DFT results

RhTi4N2 (Cmcm, #63) | r²SCAN | volume: 12.3 Å³ per atom
strontium hafnate (P4mm, #99) | r²SCAN | nearest neighbours (Hf–O): 2.04 Å | nearest neighbours (Sr–O): 2.85 Å